When tetragonal CuInSe2 [I-42m] is calculated with r2SCAN+rVV10, the rms vibrational amplitude of copper along a single axis at T = 0 K is 0.059 Å, the rms vibrational amplitude of indium along a single axis at T = 0 K is 0.045 Å and the rms vibrational amplitude of selenium along a single axis at T = 0 K is 0.048 Å. When CuRhSiS4 [Imma] is calculated with r2SCAN, the rms vibrational amplitude of copper along a single axis at T = 0 K is 0.047 Å, the rms vibrational amplitude of rhodium along a single axis at T = 0 K is 0.031 Å, the rms vibrational amplitude of silicon along a single axis at T = 0 K is 0.047 Å and the rms vibrational amplitude of sulfur along a single axis at T = 0 K is 0.044 Å. We ran r2SCAN+U on scheelite-type YCrO4 and found that its rms vibrational amplitude of yttrium along a single axis at T = 0 K is 0.036 Å, its rms vibrational amplitude of chromium along a single axis at T = 0 K is 0.037 Å and its rms vibrational amplitude of oxygen along a single axis at T = 0 K is 0.057 Å. When monoclinic SrFeF5 [C2/c] is calculated with r2SCAN+U, the rms vibrational amplitude of strontium along a single axis at T = 0 K is 0.041 Å, the rms vibrational amplitude of iron along a single axis at T = 0 K is 0.041 Å and the rms vibrational amplitude of fluorine along a single axis at T = 0 K is 0.074 Å. We ran r2SCAN on tetragonal CaCuSeF [P4/nmm] and found that its rms vibrational amplitude of calcium along a single axis at T = 0 K is 0.051 Å, its rms vibrational amplitude of copper along a single axis at T = 0 K is 0.057 Å, its rms vibrational amplitude of selenium along a single axis at T = 0 K is 0.043 Å and its rms vibrational amplitude of fluorine along a single axis at T = 0 K is 0.061 Å. We ran r2SCAN on orthorhombic KNa2AuO2 [Pnnm] and found that its rms vibrational amplitude of potassium along a single axis at T = 0 K is 0.063 Å, its rms vibrational amplitude of sodium along a single axis at T = 0 K is 0.068 Å, its rms vibrational amplitude of gold along a single axis at T = 0 K is 0.036 Å and its rms vibrational amplitude of oxygen along a single axis at T = 0 K is 0.064 Å. When eta-Mn3N2 is calculated with r2SCAN, the rms vibrational amplitude of manganese along a single axis at T = 0 K is 0.041 Å and the rms vibrational amplitude of nitrogen along a single axis at T = 0 K is 0.054 Å. When tetragonal Y5Ir3 [P4/ncc] is calculated with r2SCAN, the rms vibrational amplitude of yttrium along a single axis at T = 0 K is 0.041 Å and the rms vibrational amplitude of iridium along a single axis at T = 0 K is 0.035 Å. When orthorhombic GeB3 [Imma] is calculated with r2SCAN, the rms vibrational amplitude of germanium along a single axis at T = 0 K is 0.037 Å and the rms vibrational amplitude of boron along a single axis at T = 0 K is 0.051 Å. When betaII-Li3VO4 is calculated with r2SCAN, the rms vibrational amplitude of lithium along a single axis at T = 0 K is 0.082 Å, the rms vibrational amplitude of vanadium along a single axis at T = 0 K is 0.039 Å and the rms vibrational amplitude of oxygen along a single axis at T = 0 K is 0.059 Å. We ran r2SCAN+rVV10 on cubic Cs3BiO3 [P213] and found that its rms vibrational amplitude of cesium along a single axis at T = 0 K is 0.047 Å, its rms vibrational amplitude of bismuth along a single axis at T = 0 K is 0.038 Å and its rms vibrational amplitude of oxygen along a single axis at T = 0 K is 0.074 Å. When 2H-Ge0.5Si0.5 is calculated with r2SCAN, the rms vibrational amplitude of germanium along a single axis at T = 0 K is 0.040 Å and the rms vibrational amplitude of silicon along a single axis at T = 0 K is 0.048 Å.